{"formula": "Hf2MnNi2", "sg": "Immm, #71", "xc": "DFT-PBEsol", "net spin moment [Bohr magnetons per atom]": 0.46}